Calculated properties

Formula	Symmetry	Case	Method	Remark	Result
Ti2CN	I41/amd	iridium incorporated on the nitrogen sublattice, an ordered alloy	r2SCAN	not checked against measurements	E_sol(Ir) vs. bulk Ir and N2 7.91 eV
ordered Hf0.5Zr0.5O2	Pc	silver incorporated on the hafnium sublattice, net spin 1 μB at charge 0 and 0 μB at charge -1	HISS	the host also self-traps holes; from an extrapolated curve; such barriers missed their lab check, and real ones can be far lower	height of the crossing point above the initial-state minimum in the configuration coordinate diagram, hole capture at q = -1 0.07 eV
the aqueous cleavage of the Hf-O bond of Hf(OH)3-OZr(OH)3 (a cluster model of doped or mixed HfO2) by acid hydrolysis with H3O⁺	-	3 further explicit waters, etchant at 1 mol/L, hydrolysis	ωB97M-V/SMD//B3LYP-D4	this method missed its lab check; includes the metal's uptake of water; the metal may hold too few waters; forms with a further bridge, which can be much lower, were left out	reactant complex (RC) electronic energy relative to infinitely separated reactants -197.8 kJ/mol; electronic energy of the Hf–O bond-breaking TS with respect to the isolated reactants -137.5 kJ/mol
single V atom on freestanding 1T-TiS2 monolayer with two S vacancies at nearest sites on opposite faces	-	-	rev-vdW-DF2 on r2SCAN+rVV10 geometries	the same calculation in r2SCAN+rVV10 missed its lab check; the empty opening is metastable; a lower state that displaces an atom of the sheet isn't counted	E_ads at the most favorable site, referenced to the isolated atom, positive for binding 4.83 eV; energy of the most strongly bound site measured from the adatom state on the pristine sheet 0.16 eV